[Stillinger-Weber (force field)] wurtzite zinc monoselenide (space group P63mc, hexagonal), +1% (0001) biaxial strain: lowest optical phonon at the zone centre (negative if imaginary) = 75.41 cm⁻¹
[PET-OMat-S (machine-learned potential)] rhombohedral CdNiSeTe (space group R3m, rhombohedral): lowest optical phonon at the zone centre (negative if imaginary) = 35.85 cm⁻¹
[GFN1-xTB (tight binding)] trigonal Ti7SiC8 (space group P3m1, trigonal): lowest optical phonon at the zone centre (negative if imaginary) = -41.37 cm⁻¹
[PBE] cubic strontium tin oxide (space group Pm-3m, cubic), under 5 GPa pressure (remark: doubtful): lowest optical phonon at the zone centre (negative if imaginary) = 73.91 cm⁻¹
[SevenNet-l3i5 (machine-learned potential)] tetragonal KNa2AsO4 (space group I-42m, tetragonal): lowest optical phonon at the zone centre (negative if imaginary) = 93.11 cm⁻¹
[PBEsol] RuCuAl2 (space group P4/mmm), -1% biaxial strain in the (100) plane: lowest optical phonon at the zone centre (negative if imaginary) = 149.5 cm⁻¹
[PBE+D3(BJ)] hexagonal Ta3SeI7 (space group P63mc, hexagonal), under 8 GPa pressure: lowest optical phonon at the zone centre (negative if imaginary) = 35.60 cm⁻¹
[PBEsol] AlB2-type BaGa2 (space group P6/mmm, hexagonal): lowest optical phonon at the zone centre (negative if imaginary) = 78.65 cm⁻¹
[r2SCAN] SrZn2P2 (space group P-3m1): lowest optical phonon at the zone centre (negative if imaginary) = 85.73 cm⁻¹
[PET-OMat-S (machine-learned potential)] trigonal Ti3Hf5C4 (space group P3m1, trigonal): lowest optical phonon at the zone centre (negative if imaginary) = 29.48 cm⁻¹
[r2SCAN] cubic perovskite rubidium magnesium trifluoride (space group Pm-3m, cubic): lowest optical phonon at the zone centre (negative if imaginary) = 154.9 cm⁻¹, mean electronic relative permittivity = 2.145, long-wavelength refractive index (mean over directions) = 1.465, birefringence (extraordinary less ordinary index) = 0.000
[PBE] trigonal Ga5Sc3N8 (space group P3m1, trigonal): lowest optical phonon at the zone centre (negative if imaginary) = 45.58 cm⁻¹